tetragonal In1 P1 Pd5 (P4/mmm)
functional: r2SCAN meta-GGA
maximum phonon frequency: 329 cm^-1
DOS-weighted average phonon frequency ω_av: 158 cm^-1
Debye temperature from the first moment of the phonon density of states: 303 K
largest phonon band gap: 54 cm^-1
ZPVE: 29.4 meV per atom
specific heat capacity at constant volume c_V (T = 298 K): 0.243 J g⁻¹ K⁻¹

orthorhombic Cd1 Cu2 S2 Se2 Si1 (Fmm2), at 300 K
functional: r2SCAN meta-GGA
frequency at 50% cumulative lattice thermal conductivity for 100 nm grains: 41 cm^-1
frequency at 90% cumulative lattice thermal conductivity for 100 nm grains: 81 cm^-1

GaSnSe3 (Cmc21)
functional: r2SCAN+rVV10
remark: has imaginary modes; without LO-TO splitting
top zone-centre optical mode: 262 cm^-1

monoclinic Cl6 Ho1 Na3 (P2_1/c)
functional: r2SCAN+rVV10
Na a-axis RMS displacement at 298 K: 0.182 Å
Na rms displacement from equilibrium along b, ⟨u_b²⟩^(1/2), at 298 K: 0.154 Å
Na c-axis RMS displacement at 298 K: 0.217 Å
Ho a-axis RMS displacement at 298 K: 0.128 Å
Ho rms displacement from equilibrium along b, ⟨u_b²⟩^(1/2), at 298 K: 0.117 Å
Ho c-axis RMS displacement at 298 K: 0.128 Å